[optPBE-vdW] TaOsRh2 in C2/m: density of states within about 0.4 eV of the Fermi level = 0.737 states/eV per atom
[OFR2] rock-salt AlAs in Fm-3m: density of states within about 0.4 eV of the Fermi level = 0.377 states/eV per atom